1. α-cristobalite SiO2(101) with 4.9 single silanols per nm², band of the Si-O stretch of OH bonded to Si (mixed with the motion of the slab's own bonds; the lower in wavenumber of 2 such; one mode per cell) at the reacting site before the step O-HfCl3* + HCOOH → O-HfCl2(O2CH)* + HCl (earlier: HfCl4 binds at O-H and loses Cl as HCl), 1.6 nm² cell: rev-vdW-DF2 avg. bond length (stretching bonds) 1.647 Å